Computed values

Within HSE12s, monoclinic Nb$_{7}$Ta$_{2}$ (C2/m, no. 12) (at 8 GPa) is found to have an average DOS within approximately ±0.2 eV of the Fermi level of 1.131 states/eV per atom.
Na4CuP2 (R-3m) was studied in HSE06, where its average DOS within approximately ±0.2 eV of the Fermi level equals 0.399 states/eV per atom.
LaFe2Ga (P63/mmc) was studied in HSE06, where its average DOS within approximately ±0.2 eV of the Fermi level equals 0.346 states/eV per atom, its spin polarisation near the Fermi level equals 25.37 %, its Hill-averaged shear modulus G$_{H}$ equals 41.91 GPa, its Young's modulus (Voigt–Reuss–Hill average) equals 104.3 GPa, its elastic modulus C$_{11}$ equals 160.6 GPa and its elastic modulus C$_{12}$ equals 45.45 GPa.
tetragonal RuSe$_{2}$ (ruthenium diselenide) (P4$_{2}$/mnm, no. 136) was studied in WC (remark: doubtful: the average over energy may be far from the value at the Fermi level itself, and can even change the other way), where its average DOS within approximately ±0.2 eV of the Fermi level equals 0.508 states/eV per atom.
trigonal Ge$_{2}$NiPdPt$_{2}$ (P3m1, no. 156) was studied in r2SCAN, where its average DOS within approximately ±0.2 eV of the Fermi level equals 0.360 states/eV per atom.
Within PBEsol, cubic CoMnRhSi (F$\bar{4}$3m, no. 216) (-3% (001) biaxial strain) is found to have an average DOS within approximately ±0.2 eV of the Fermi level of 0.533 states/eV per atom, a mean magnitude of the group velocity on the Fermi surface of 3.442 10⁵ m/s, a spin polarisation near the Fermi level of 1.91 %, a maximum local spin moment of 3.243 μ_B, an E$_{MAE}$ (easy axis > 0) of 0.144 meV atom⁻¹ and a uniaxial magnetocrystalline anisotropy constant K$_{u}$ (positive for easy axis) of 1.954 MJ/m³.
Hf2Zr2CN3 (P3m1) (+3% biaxial strain in the (0001) plane) was studied in PBEsol, where its average DOS within approximately ±0.2 eV of the Fermi level equals 0.254 states/eV per atom, its E$_{strained}$ − E$_{unstrained}$ equals 37.81 meV atom⁻¹ and its mean in-plane stress (negative in compression) equals 16.67 GPa.
MnP-type molybdenum monoarsenide (shear strain of +2.25% between the [001] and [010] directions) was studied in rMS-RPBEl, where its average DOS within approximately ±0.2 eV of the Fermi level equals 0.547 states/eV per atom.
full-Heusler AlCo$_{2}$Mn (-1.5% (001) biaxial strain) was studied in TASK, where its average DOS within approximately ±0.2 eV of the Fermi level equals 0.658 states/eV per atom, its mean magnitude of the group velocity on the Fermi surface equals 3.089 10⁵ m/s, its spin polarisation near the Fermi level equals -33.75 % and its maximum local spin moment equals 3.277 μ_B.
Ni3Fe (Pmmn) (-1% biaxial strain in the (001) plane) was studied in r2SCAN, where its average DOS within approximately ±0.2 eV of the Fermi level equals 0.660 states/eV per atom, its spin polarisation near the Fermi level equals -62.12 % and its maximum local spin moment equals 3.057 μ_B. As measured, unstrained Ni3Fe (phase not stated) has an ordered moment of 2.97 μB (for Fe, ordered alloy, order about 0.9 assumed, neutron diffraction).
Within HSE06, In2Se (Fmm2) is found to have an average DOS within approximately ±0.2 eV of the Fermi level of 0.269 states/eV per atom and a mean magnitude of the group velocity on the Fermi surface of 7.939 10⁵ m/s.
Within optPBE-vdW, AlCNb$_{2}$ MAX phase (shear strain of +2.4% between the [1$\bar{1}$00] and [11$\bar{2}$0] directions) is found to have an average DOS within approximately ±0.2 eV of the Fermi level of 0.413 states/eV per atom, an E$_{strained}$ − E$_{unstrained}$ of 2.810 meV atom⁻¹ and a shear stress τ of 2.492 GPa.
orthorhombic CN$_{3}$V$_{2}$W$_{2}$ (Cmmm, no. 65) was studied in BLYP, where its average DOS within approximately ±0.2 eV of the Fermi level equals 0.755 states/eV per atom.
orthorhombic CrMn$_{3}$Ni$_{2}$ (Amm2, no. 38) (+0.8% (001) biaxial strain) was studied in r2SCAN, where its average DOS within approximately ±0.2 eV of the Fermi level equals 1.263 states/eV per atom, its E$_{strained}$ − E$_{unstrained}$ equals 1.835 meV atom⁻¹ and its mean in-plane stress (negative in compression) equals 3.583 GPa.
trigonal C$_{4}$TaTi$_{2}$V$_{3}$ (P$\bar{3}$m1, no. 164) (at 4 GPa) was studied in HISS (remark: doubtful: the cell isn't fully relaxed), where its average DOS within approximately ±0.2 eV of the Fermi level equals 0.282 states/eV per atom, its spin polarisation near the Fermi level equals 16.21 % and its maximum local spin moment equals 1.282 μ_B.
Within BEEF-vdW, CuAl2-type iron digermanide (shear strain of +4.5% between the [110] and [001] directions) is found to have an average DOS within approximately ±0.2 eV of the Fermi level of 0.458 states/eV per atom, a spin polarisation near the Fermi level of -19.20 % and a maximum local spin moment of 1.277 μ_B. When unstrained FeGe2 (I4/mcm) is measured, the ordered moment is 1 μB (for Fe, 4.2 K, approximate).
tetragonal PbTh (P4/mmm, no. 123) was studied in PBEsol, where its average DOS within approximately ±0.2 eV of the Fermi level equals 0.737 states/eV per atom and its mean magnitude of the group velocity on the Fermi surface equals 4.431 10⁵ m/s.
Within r2SCAN+rVV10, trigonal Al$_{2}$C$_{2}$Cr$_{3}$Nb (P3m1, no. 156) (-2% (0001) biaxial strain) (remark: doubtful: the average over energy may be far from the value at the Fermi level itself, and can even change the other way) is found to have an average DOS within approximately ±0.2 eV of the Fermi level of 0.631 states/eV per atom.
Within GAM, trigonal Co$_{2}$Si$_{3}$ (P$\bar{3}$m1, no. 164) is found to have an average DOS within approximately ±0.2 eV of the Fermi level of 0.335 states/eV per atom.
Within r2SCAN, cubic CoPt$_{7}$ (Fm$\bar{3}$m, no. 225) is found to have an average DOS within approximately ±0.2 eV of the Fermi level of 0.999 states/eV per atom, a spin polarisation near the Fermi level of -8.72 % and a maximum local spin moment of 2.364 μ_B.
orthorhombic CSi$_{4}$Sn$_{3}$ (Pmm2, no. 25) (+1% (001) biaxial strain) was studied in PBEsol, where its average DOS within approximately ±0.2 eV of the Fermi level equals 0.210 states/eV per atom, its E$_{strained}$ − E$_{unstrained}$ equals 1.290 meV atom⁻¹ and its mean in-plane stress (negative in compression) equals 1.021 GPa.
Within HSE06, rhombohedral Al$_{4}$Ni$_{2}$PtW (R3m, no. 160) is found to have an average DOS within approximately ±0.2 eV of the Fermi level of 0.396 states/eV per atom.
cubic AlMn$_{6}$Ni (Pm$\bar{3}$, no. 200) was studied in PBEsol, where its average DOS within approximately ±0.2 eV of the Fermi level equals 1.481 states/eV per atom, its spin polarisation near the Fermi level equals 26.84 % and its maximum local spin moment equals 0.281 μ_B.
tetragonal Ni$_{4}$Pd$_{3}$Pt (I4/mmm, no. 139) was studied in r2SCAN, where its average DOS within approximately ±0.2 eV of the Fermi level equals 1.195 states/eV per atom, its spin polarisation near the Fermi level equals -75.96 % and its maximum local spin moment equals 0.948 μ_B.